Task: estimate the r²SCAN result for monoclinic K$_{3}$CuMo$_{2}$O$_{8}$ (P2$_{1}$/c, monoclinic) (element: O).
Answer: avg. screening shift (O 1s) 1.38 eV